Computed values

According to r²SCAN+rVV10//rev-vdW-DF2, the reaction Ir(cyclo[CCHCHCHCH])* → Ir* + cyclo[CCHCHCHCH]* on Si-terminated IrSi(011) (axes b < a < c) precovered with 15.3 Si per nm² (1.57 nm² cell) (remark: the same calculation in rev-vdW-DF2 missed its lab check on clean surfaces' barriers; the saddle has no imaginary mode on a rigid slab; the layer is metastable) has an energy of the transition state less that on the clean surface, both relative to the gas of -1.76 eV.
At the HSE06 ΔSCF on r²SCAN+rVV10 geometries level, a C atom (bonded to H, 2 C and Ru; one of 7 alike) of intact adsorbed Ru(EtCp)2 on amorphous HfO2 with 6.7 F per nm² (coverage 0.84 per nm²) (remark: its lab check passed, but had no case like this; one small patch, and a learned potential made the glass; the surface is metastable, as it has a lower form) shows a core-level C 1s binding energy (from the vacuum level of the adsorbate-free surface, calibrated to one measured line) of 290.15 eV.
At the r²SCAN+rVV10 level, rearranged bare-surface C54-TiSi2(001) with 30.6 F atoms per nm² adsorbed (1.57 nm² cell) (remark: a rebuilt layer, which a real surface needn't reach) shows a mean Bader charge before the modification (lifted surface Ti bonded to 6 F of the added atoms) of 1.23 e and a mean Bader charge after the modification (lifted surface Ti bonded to 6 F of the added atoms) of 2.48 e.
According to r²SCAN+rVV10, a Mo atom (in ClMoO2; bonded to 2 O and Cl, and to 2 O of the surface) of reacted MoO2Cl2 (split into ClMoO2 (on O and Y) and Cl (on Y)) on hydroxylated bixbyite Y2O3(111) surface with 3.1 bridging OH groups per nm² (coverage 0.52 per nm²) (remark: other products may be lower) has a shortest bond length Mo-O of 1.69 Å, a longest bond length Mo-O of 1.75 Å, a bond length Mo-Cl of 2.44 Å, a shortest bond length Mo-O (to the surface) of 1.94 Å, a longest bond length Mo-O (to the surface) of 2.04 Å and a height above the adsorbate-free surface's top heavy atom of 0.7 Å.
At the RPBE//rev-vdW-DF2 level, CH3 adsorbed on Si-terminated CoSi2(111) precovered with 5.4 CH3 per nm² (1.12 nm² cell) (remark: the same calculation in rev-vdW-DF2 missed its lab check on clean surfaces; the surface itself rearranges; the layer rearranges into a lower form than its reference) shows an adsorption energy (negative if bound) of -2.12 eV and a change in adsorption energy from the clean surface (positive if weaker) of -0.22 eV.
At the DFT-HSE06 level, the silicon interstitial in MgZn7Se8 (F-43m, #216) (an ordered alloy, with the pure elements as reservoirs) (remark: a lower state may be missing; the guest may have taken a host atom's site; not checked against measurements) shows a formation energy with Fermi level at valence band top (charge +4) of -0.36 eV.
At the r²SCAN+rVV10 level, wurtzite-type ZnO with cadmium substituted on 25% of the cation sites ((0001) film at +3% biaxial strain, one quasi-random Zn36Cd12O48 cell, uniform polarization reversal through the layered hexagonal structure) shows a volume per cation site (at the transition state) of 23.88 Å³, a c/a ratio (at the transition state) of 1.380 and a computed band gap (at the transition state) of 0.98 eV.
At the DFT-r2SCAN level, an O atom (bonded to 3 Ga; 2.49 Å from the defect) at interstitial H (charge -1; as a hydroxyl; nearest metals Ga at 2.6 Å, Ga at 2.6 Å, Ga at 2.8 Å, Ga at 2.8 Å and In at 3.0 Å) in amorphous InGaO_x (In/Ga = 1/5) (remark: such values missed their lab check; a learned potential made the glass; the structure isn't a minimum in HSE06; metals trap two of the electrons, and in HSE06 such forms are almost never as stable as charge +1; includes a lasting rearrangement of the glass) shows a quadrupole coupling C_Q of ¹⁷O of 4.42 MHz and a field-gradient asymmetry η of 0.27.